SnAu<sub>2</sub> [No. 36] / r2SCAN / mass density: 13.58 g/cm^3 / mean nearest-neighbour (NN) spacing: 2.789 Å / a: 3.794 Å / cell parameter along the b axis: 10.39 Å / cell length c: 6.361 Å / mean distance between the tin site and the 11 closest atoms: 3.187 Å
magnesium metastannate (MgSnO<sub>3</sub>) [No. 11], -3% biaxial strain in the (001) plane / MVS / calculated energy band gap: 2.4 eV [lab value: MgSnO3 (phase not stated): optical gap = 3.38 eV (film, direct allowed, spray-deposited from 1:1 Mg:Sn solution, annealed at 500 C, Tauc plot)]
RhCr<sub>2</sub> [No. 227] / HISS / cell volume per atom: 12 A^3/atom
Sn<sub>2</sub>HfS<sub>5</sub>Se [No. 156] / r2SCAN+D3(BJ)+SOC / ΔE<sub>f</sub>: -1.0 eV per atom
AlIn<sub>2</sub>P<sub>2</sub>Sb [No. 8] / r2SCAN (remark: without LO-TO splitting) / maximum zone-center phonon frequency (no LO-TO splitting): 414 cm⁻¹
Ir<sub>3</sub>PtSc<sub>4</sub> [No. 139] / PET-OMat-S (machine-learned potential) / ΔE<sub>f</sub>: -1.1 eV per atom
wurtzite CdS [P63mc] / r2SCAN / a: 4.164 Å / cell length c: 6.765 Å / mass density: 4.723 g/cm^3 / mean nearest-neighbour (NN) spacing: 2.544 Å / shortest bond length from Cd to its first coordination sphere: 2.544 Å / longest Cd–X distance (X = first-shell neighbor): 2.550 Å [lab value: a = 4.14, c = 6.75 Å (wurtzite), density = 4.8 g/cm³ (Ag-activated scintillator)]
FeLaSi<sub>2</sub> [No. 12] / HSE06 / density of states within about 0.4 eV of the Fermi energy: 0.567 states/eV per atom
Ni<sub>2</sub>NbSi<sub>2</sub> [No. 139] / PET-OMat-S (machine-learned potential) / cell volume per atom: 13 A^3/atom
AgNCO [No. 11], -1.5% uniaxial strain along [100] / r2SCAN+D3(BJ) / lowest optical-branch frequency at the BZ center (negative for an imaginary mode): 31.12 cm⁻¹
germanium dioxide (GeO<sub>2</sub>) [No. 164] / rev-vdW-DF2 / lowest optical-branch frequency at the BZ center (negative for an imaginary mode): 414.2 cm⁻¹
Mg4SSeTe2 [R3m] / PBEsol / directionally averaged hole effective mass (harmonic mean): 0.478 m₀